Simulation summary

At the harmonic transition-state theory on rev-vdW-DF2 level, the reaction Mo(CH2CHCH2)Cp(CO)2* + H* → Mo(CH2CHCH2)(CO)2* + CpH* on Mo(321) precovered with 10.8 H per nm² (lateral cell area: 1.67 nm²) (remark: this method missed its lab check on clean surfaces' barriers; an adsorbate's ring lies on the surface, and has nearly left its metal; the barrier may be too high, as the path starts above the reactants' lowest state; a lower path, on which other bonds change too, may exist; the barrier may be too low, as DFT didn't follow the whole path; DFT didn't follow the whole path; may be too fast, as any rise to the separated fragments isn't counted) shows a log10 of the forward rate constant in s⁻¹ at 200 °C, per site at unit coverages of -6.8, a log10 of the forward rate constant in s⁻¹ at 300 °C, per site at unit coverages of -3.1 and a log10 of the forward rate constant in s⁻¹ at 400 °C, per site at unit coverages of -0.5.
At the DFT (r2SCAN) level, Cd migration by the vacancy mechanism in Ti2AlN [P63/mmc] (on Al's site, paired with a vacancy of Al) shows a μ(Cd) at the transition state of 0 Bohr magnetons, a V_rel (saddle point) of 7.1 Å3, a shortest Cd-Ti interatomic distance at the saddle point of 2.85 Å and a shortest Cd-Al interatomic distance at the saddle point of 2.98 Å.
According to r2SCAN+rVV10, the band of the Hf-N stretch of N bonded to two C, Hf and Zn (mixed with the skeletal bend at N bonded to two C, Hf and Zn; skeletal bend at Zn bonded to N and three O; one mode per cell) at the reacting site after the step Zn-O-H* + Hf(NMe2)4 → Zn-O-Hf(NMe2)3* + HNMe2 (earlier: ZnMe2 binds at O-H and loses Me as CH4, then H2O replaces the grafted group's Me with OH, releasing CH4) on α-cristobalite SiO2(101) with 4.9 single silanols per nm² (1.6 nm² cell) (remark: not checked against measurements; the product may have lower forms) has an IR intensity per cell with the field normal to the surface of 0.0 km/mol.
According to RPBE on rescaled rev-vdW-DF2 geometries, a single Ni_Al defect 2.9 Å beneath the Al-terminated NiAl(100) surface (remark: the same calculation in rev-vdW-DF2 missed its lab check on pure metals) has an energy of segregation from the corresponding site 5.7 Å deep to this site (negative if favorable) of -0.30 eV.
According to r2SCAN+rVV10, a shorted capacitor of tetragonal (P4mm) PbTiO3 (001) on SrO-ended SrRuO3(001) and under Ir(001) (17 cation planes thick, ending in TiO2, cubic perovskite SrRuO3 and fcc Ir strained to fit the film, abrupt single-domain model, polarized away from the top interface) (remark: not checked against measurements; carriers spilled into the film in r2SCAN+rVV10, so barriers and fields reflect a pinned band edge, not the interface) has an out-of-plane electric field in the film (negative when opposite to the polarization) of -2.8 MV/cm.
At the r2SCAN+rVV10 level, a free-standing (101) film of 6 cation layers cut from tetragonal (P42/nmc) ZrO2 (indexed on a 3.6 × 3.6 × 5.2 Å cell, 1×2 cell, bare, doped with 2 Al for Zr and 1 O vacancy per 91 Å² cell, dopants in the middle layers) (remark: not checked against measurements) shows a layer-resolved mean bond-vector change on doping, cation layer 1 from either surface, face-averaged of 0.14 Å, a layer-resolved mean bond-vector change on doping, cation layer 2 from either surface, face-averaged of 0.17 Å and a layer-resolved mean bond-vector change on doping, cation layer 3 from either surface, face-averaged of 0.24 Å.
According to DFT (r2SCAN), the Mn_Ga–O_N center in wurtzite GaN (lowest-energy configuration for each charge state) (remark: the pair may not be bound; not checked against measurements) has a relaxation volume in charge state +2 with the Fermi level at the valence band maximum of 1.9 Å3, a relaxation volume for q = +2, EF at the CBM of 13.3 Å3, a sensitivity of the defect formation energy to biaxial tensile strain in the (001) plane, charge state +2, electron chemical potential at the VBM of -129 meV/%, a strain sensitivity of the defect formation energy under [100] uniaxial tensile stress, signed minimum over orientations (q = +2, Fermi level at VBM) of -62 meV/% and a strain coefficient of the formation energy (tension positive) for uniaxial loading along [100] with free lateral relaxation, most positive over orientations, charge +2, Fermi level at EV of -8 meV/%.
At the LDA on rescaled PBEsol geometries level, the [0001] step on the (10-10) surface of Co [P63/mmc] (vicinal surface: (4-1-30), unreconstructed, step height: one layer, terrace width: 8.6 Å, terrace termination: short d12, edge termination: lowest PBEsol energy, min. CN: 7 (Co)) (remark: the same calculation in r2SCAN+rVV10 missed its lab check) shows a step formation energy E_step per unit cell along the step of 708 meV and a step energy per unit length of 180.8 meV/Å.
At the rev-vdW-DF2 level, adsorbed SiH2I2 on Si-terminated Mo5Si3(110) (remark: this method missed its lab check on binding energies; some starts fell apart, so it may be short-lived) shows a harmonic free energy of adsorption at 10 Pa and 200 °C of -0.70 eV, a harmonic free energy of adsorption at 10 Pa and 300 °C of -0.43 eV and a harmonic free energy of adsorption at 10 Pa and 400 °C of -0.16 eV.
At the r2SCAN+rVV10 level, a top Ga atom (originally bonded to 5 F) carrying 1 H (the surface has 1 F fewer) on fivefold site on the (01-12) surface of GaF3 (A = 2.01 nm² per surface cell) (remark: a state may be metastable) shows a net Bader charge on the Ga atom of 1.98 e, an outward shift of the Ga atom of 0.00 Å, a shortest Ga–surface bond length of 1.86 Å and a remaining surface coordination of the Ga atom, ligands excluded of 4.
At the DFT (r2SCAN) level, the N_O–N_O center in m-HfO2 (O sites: CN = 4 to Hf, d_avg = 2.20 Å, and CN = 4 to Hf, d_avg = 2.20 Å, M = 1 μB (q = -1), 0 μB (q = -2), metastable at q = -2) (remark: one charge is never the lowest (negative U); the pair isn't bound at some charges; the host also self-traps holes; from an extrapolated curve; such barriers missed their lab check, and real ones can be far lower) shows an Eb,p (classical, CC diagram, q = -2 before capture) of 0.10 eV.
According to rev-vdW-DF2//r2SCAN+rVV10, the removal of one surface atom as SrCl2(g) on hydroxylated tetragonal SrTiO3(001) surface with SrO termination in reconstructed form, carrying OH that bridge two Sr and lattice OH, after 1.7 OH per nm² were exchanged for Cl (A = 1.21 nm² per surface cell) (remark: not checked against measurements; an upper bound) has a removal energy of the most easily removed site found, with surface species providing any ligands of 4.43 eV.